Simulation summary

At the DFT (r2SCAN) level, Mo4W5 [#139] ((100) plane strained biaxially by -3%) shows a lowest optical phonon at the zone centre (negative if imaginary) of 122.8 cm⁻¹.